Calculated properties

When Hf2SnSiO8 (space group I-4m2, No. 119) (under biaxial strain of -3% in the (110) plane) is calculated with r²SCAN, the m_e* is 0.59 mₑ.